DFT results

orthorhombic Al3SbTe3 [C222_1], carriers: holes
functional: HSE06 with spin-orbit coupling where it matters, at 300 K
density of states effective mass of holes calculated with the HSE06 hybrid functional: 0.44 m₀

orthorhombic Hf2Re5WY [C222_1]
functional: DFT (r2SCAN)
average volume per atom: 17.8 Å³/atom